Crystal	Case	Theory	Remark	Result
a free-standing (100) film of 6 cation layers cut from polar orthorhombic (Pca21) ZrO2	polar axis c, 1×2 cell, bare, doped with 1 Y for Zr and 1 interstitial H per 51 Å² cell, dopants in the outermost cation layer	one-shot HSE06 on r2SCAN+rVV10 orbitals and geometries	not checked against measurements; the doped film is only metastable	solution energy, taking up bixbyite Y2O3 and H2O and giving off monoclinic ZrO2 -1.222 eV per Y
freestanding anatase-phase (I41/amd) TiO2 nanosheet with (101) faces and 6 cation layers	1 Y (on Ti) + 1 H (interstitial) per 39 Å² 2×1 cell, clean faces, dopants in the first cation layer	one-shot HSE06 on r2SCAN+rVV10 orbitals and geometries	not checked against measurements	solution energy (taking up bixbyite Y2O3 and H2O and giving off rutile TiO2) -0.002 eV per Y